DFT results

Crystal; Space group; Case; Method; Remark; Result
BaTi2F10; C2/c; Ta on Ti's site; HSE06; further charges may be stable; "transition level above valence band (+1/0) 5.39 eV; transition level below conduction band (+1/0) 0.81 eV"
ordered GaSb0.5P0.5; I-42d, tetragonal; Mg-on-Ga substitution (Mg(Ga)); r2SCAN with HSE06 band edges; -; "transition level above valence band (0/-1) 0.03 eV; transition level below conduction band (0/-1) 1.57 eV"
stannite Cu2CdSnS4; I-42m; Cu vacancy; r2SCAN with HSE06 band edges; -; "transition level above valence band (0/-1) 0.06 eV; transition level below conduction band (0/-1) 1.00 eV"
andalusite (Al2SiO5); -; missing Al atom (v(Al)), site multiplicity 4, Wyckoff letter e, coordinates 0 0 0.24; r2SCAN with HSE06 band edges; -; "transition level above valence band (-2/-3) 4.29 eV; transition level below conduction band (-2/-3) 2.54 eV"
Si2(CN2)N2; Aea2, orthorhombic; Ge-on-C substitution (Ge(C)); DD-RSH-CAM; -; "transition level above valence band (+2/+1) 0.19 eV; transition level below conduction band (+2/+1) 7.28 eV; transition level above valence band (+1/0) 1.34 eV; transition level below conduction band (+1/0) 6.12 eV; transition level above valence band (0/-1) 3.73 eV; transition level below conduction band (0/-1) 3.73 eV"
MgSb2O4; P42/mbc, tetragonal; O interstitial (O(i)); r2SCAN with HSE06 band edges; -; "transition level above valence band (+2/0) 0.91 eV; transition level below conduction band (+2/0) 2.52 eV; transition level above valence band (-1/-2) 2.27 eV; transition level below conduction band (-1/-2) 1.16 eV"
magnesium gallate; P4122, tetragonal; F-on-O substitution (F(O)), on the 8d position, fractional coordinates 0.01, 0.26, 0.75; HSE06; further charges may be stable; "transition level above valence band (+1/0) 4.71 eV; transition level below conduction band (+1/0) 0.04 eV"
AgZn2AlS4; I-42m, tetragonal; Mg-on-Al substitution (Mg(Al)); r2SCAN with HSE06 band edges; -; "transition level above valence band (0/-1) 0.45 eV; transition level below conduction band (0/-1) 2.64 eV"
Ba3Ca2Si2N6; C2/c, monoclinic; Li-on-Ca substitution (Li(Ca)); r2SCAN with HSE06 band edges; further charges may be stable; "transition level above valence band (0/-1) 0.42 eV; transition level below conduction band (0/-1) 2.22 eV"
YBS3O12; C2/c; N on O's site, site 8f at 0.03 0.25 0.88; r2SCAN with HSE06 band edges; -; "transition level above valence band (+2/+1) 0.66 eV; transition level below conduction band (+2/+1) 6.90 eV; transition level above valence band (+1/0) 1.33 eV; transition level below conduction band (+1/0) 6.23 eV; transition level above valence band (0/-1) 2.91 eV; transition level below conduction band (0/-1) 4.65 eV"
GaAlN2; P3m1; interstitial H; DD-RSH-CAM; -; "transition level above valence band (+1/-1) 3.33 eV; transition level below conduction band (+1/-1) 1.54 eV"
ordered Hf0.5Zr0.5O2; Pc, monoclinic; W–Al complex (W(Hf)–Al(Hf)), ordered alloy phase; r2SCAN; "some electrons of Al_Hf–W_Hf(-4) may be the host's own; Al_Hf–W_Hf(-4) may not be converged; some electrons of Al_Hf–W_Hf(-5) may be the host's own; Al_Hf–W_Hf(-5) may not be converged"; transition level above valence band (-4/-5) 4.51 eV
m-hafnium dioxide; -; Si–Al complex (Si(Hf)–Al(Hf)); r2SCAN; -; transition level above valence band (0/-1) 0.39 eV
α-quartz silicon dioxide; -; O interstitial (O(i)); HSE06; -; "transition level above valence band (+1/0) 1.04 eV; transition level below conduction band (+1/0) 6.77 eV; transition level above valence band (0/-1) 4.11 eV; transition level below conduction band (0/-1) 3.70 eV; transition level above valence band (-1/-2) 4.86 eV; transition level below conduction band (-1/-2) 2.95 eV"
Cd4Te2SeS; I-42m; Li on Cd's site; r2SCAN+rVV10 with HSE06 band edges; -; "transition level above valence band (0/-1) 0.07 eV; transition level below conduction band (0/-1) 1.31 eV"
ordered Mg0.5Cd0.5SiAs2; I-4, tetragonal; interstitial H (H(i)); r2SCAN with HSE06 band edges; -; "transition level above valence band (+1/-1) 1.00 eV; transition level below conduction band (+1/-1) 0.88 eV"
devitrite (Na2Ca3Si6O16); -; missing O atom (v(O)), lattice site 2i, frac. coords [0.28, 1.0, 0.98]; HSE06; further charges may be stable; "transition level above valence band (+2/0) 3.04 eV; transition level below conduction band (+2/0) 3.04 eV"
4M-yttrium fluoroselenide; -; Y interstitial (Y(i)); DD-RSH-CAM; -; "transition level above valence band (+3/+2) 1.99 eV; transition level below conduction band (+3/+2) 1.72 eV; transition level above valence band (+2/+1) 2.69 eV; transition level below conduction band (+2/+1) 1.02 eV; transition level above valence band (+1/0) 3.20 eV; transition level below conduction band (+1/0) 0.51 eV"
K2Cd(SeO3)2; R-3m, rhombohedral; interstitial H (H(i)); r2SCAN with HSE06 band edges; further charges may be stable; "transition level above valence band (+1/-1) 3.38 eV; transition level below conduction band (+1/-1) 2.09 eV"
orthorhombic lanthanum tantalate; -; interstitial H (H(i)); DD-RSH-CAM; The perfect crystal gains by a distortion that a defect or a carrier set off in another calculation, so it is probably unstable at 0 K, and these numbers are for the undistorted form; "transition level above valence band (+1/-1) 4.68 eV; transition level below conduction band (+1/-1) 1.46 eV"
cesium hexachlorogermanate; Fm-3m, cubic; Cl interstitial (Cl(i)); HSE06; -; "transition level above valence band (+1/-1) 2.14 eV; transition level below conduction band (+1/-1) 1.33 eV"
ordered AgGaTe0.5Se1.5; C2, monoclinic; missing Te atom (v(Te)); r2SCAN+rVV10 with HSE06 band edges; -; "transition level above valence band (+2/0) 0.40 eV; transition level below conduction band (+2/0) 0.97 eV; transition level above valence band (0/-1) 0.63 eV; transition level below conduction band (0/-1) 0.73 eV; transition level above valence band (-1/-2) 1.20 eV; transition level below conduction band (-1/-2) 0.17 eV"
aluminum nitride; -; As-on-Al substitution (As(Al)); DD-RSH-CAM; further charges may be stable; "transition level above valence band (+2/0) 4.01 eV; transition level below conduction band (+2/0) 2.46 eV; transition level above valence band (0/-2) 5.21 eV; transition level below conduction band (0/-2) 1.26 eV; transition level above valence band (-2/-4) 6.17 eV; transition level below conduction band (-2/-4) 0.30 eV"
perovskite lanthanum indate; -; Cl-on-O substitution (Cl(O)), Wyckoff position 4c at (0.46, 0.25, 0.61); HSE06; -; "transition level above valence band (+1/0) 4.29 eV; transition level below conduction band (+1/0) 0.01 eV"
ZnIn2Se2S2; P1; Li on Zn's site; r2SCAN+rVV10 with HSE06 band edges; further charges may be stable; "transition level above valence band (0/-1) 0.41 eV; transition level below conduction band (0/-1) 1.77 eV"
Y2ZnO4; C2/m, monoclinic; Y-on-Zn antisite defect (Y(Zn)); HSE06; further charges may be stable; "transition level above valence band (+1/-1) 3.43 eV; transition level below conduction band (+1/-1) 1.20 eV; transition level above valence band (-1/-3) 3.69 eV; transition level below conduction band (-1/-3) 0.94 eV"
bismuth telluride iodide; P21/m, monoclinic; interstitial H (H(i)); r2SCAN+rVV10 with HSE06 band edges; further charges may be stable; "transition level above valence band (+1/-1) 1.23 eV; transition level below conduction band (+1/-1) 0.49 eV"
ordered AlSb0.75As0.25; P-43m, cubic; missing Sb atom (v(Sb)); r2SCAN+rVV10 with HSE06 band edges; further charges may be stable; "transition level above valence band (+1/-1) 0.55 eV; transition level below conduction band (+1/-1) 0.87 eV"
rutile GeO2; P42/mnm; As on Ge's site next to Si on Ge's site; r2SCAN; -; transition level above valence band (+1/-1) 2.57 eV
Sr6CaHf(BO3)6; R-3, rhombohedral; N-on-O substitution (N(O)), 18f site at (0.04, 0.16, 0.38); r2SCAN with HSE06 band edges; -; "transition level above valence band (+1/0) 0.63 eV; transition level below conduction band (+1/0) 5.83 eV; transition level above valence band (0/-1) 2.35 eV; transition level below conduction band (0/-1) 4.11 eV"
ordered AgGaSe0.5S1.5; C2, monoclinic; Si-on-Ga substitution (Si(Ga)); DD-RSH-CAM; -; "transition level above valence band (+1/0) 2.52 eV; transition level below conduction band (+1/0) 0.03 eV"
tin monotelluride; Pnma, orthorhombic; missing Te atom (v(Te)); r2SCAN+rVV10 with HSE06 band edges; further charges may be stable; "transition level above valence band (+2/0) 0.19 eV; transition level below conduction band (+2/0) 0.28 eV"